1. In/Cu(110) (single adatom): transition-state theory on PBEsol with r²SCAN+rVV10's prefactor (remark: the same calculation in r2SCAN+rVV10 missed its lab check on barriers) single-path hopping rate in the most favourable direction at 25 °C 3.5e+08 s⁻¹, single-path hopping rate in the most favourable direction at 100 °C 1.9e+09 s⁻¹, single-path hopping rate in the most favourable direction at 250 °C 1.3e+10 s⁻¹, single-path hopping rate in the most favourable direction at 400 °C 3.7e+10 s⁻¹
2. a single S adatom on monolayer WSe2: transition-state theory on r²SCAN+rVV10 (remark: this method missed its lab check on barriers; the search for paths was incomplete; a saddle lies slightly off the traced path; assumes that the spin changes freely along the path) single-path hopping rate in the most favourable direction at 25 °C 1e-07 s⁻¹, single-path hopping rate in the most favourable direction at 100 °C 0.0012 s⁻¹, single-path hopping rate in the most favourable direction at 250 °C 48 s⁻¹, single-path hopping rate in the most favourable direction at 400 °C 18000 s⁻¹
3. single adatom of In on a one-layer-thick MoSe₂ sheet: transition-state theory on rev-vdW-DF2 with r²SCAN+rVV10's prefactor (remark: the same calculation in r2SCAN+rVV10 missed its lab check on barriers; the program warned about an electronic state) single-path hopping rate in the most favourable direction at 25 °C 7e+10 s⁻¹
4. one Ni atom adsorbed on the Ti(0001) slab with an applied equibiaxial tensile strain of 1.5%: transition-state theory on r²SCAN+rVV10 (remark: not checked against measurements; the adatom is metastable, as it's lower once it enters or rearranges the surface; the saddle is unconfirmed; the prefactor is assumed, and may be tenfold off) single-path hopping rate in the most favourable direction at 25 °C 5.6e+10 s⁻¹, single-path hopping rate in the most favourable direction at 100 °C 1.8e+11 s⁻¹